Simulation summary

Task: estimate the G0W0@ωB97X-D3(BJ)//ωB97X-D3(BJ) result for gaseous AlH(NHMe) (name: hydrido(methylamido)aluminium) (remark: not checked against measurements).
Answer: binding energy of the occupied level numbered 1 from the HOMO, degenerate sets counted once 7.9 eV, binding energy of the occupied level numbered 2 from the HOMO, degenerate sets counted once 9.3 eV, binding energy of the occupied level numbered 3 from the HOMO, degenerate sets counted once 11.5 eV, binding energy of the occupied level numbered 4 from the HOMO, degenerate sets counted once 12.0 eV, binding energy of the occupied level numbered 5 from the HOMO, degenerate sets counted once 13.1 eV and binding energy of the occupied level numbered 6 from the HOMO, degenerate sets counted once 13.4 eV

Q: What does r²SCAN+rVV10 give for the band of the antisymmetric deformation of CH3 bonded to O (2 modes per cell) at the reacting site before the step OMe* → H2C=O* + H* (earlier: OMe is adsorbed alone) on clean (0001) surface of ruthenium (1.0 nm² surface cell) (remark: not checked against measurements)?
A: The infrared intensity per cell for polarization perpendicular to the surface is 0.0 km/mol.